DFT results

When the (001) surface of epsilon1-Cu3Ge (slab: large) is calculated with RPBE, the DFT-RPBE adsorption energy E_ads of H is -0.09 eV, the adsorption energy of CH3 calculated with the RPBE functional is 0.93 eV and the E_ads(H) − E_ads(CH3) (RPBE) is -1.01 eV.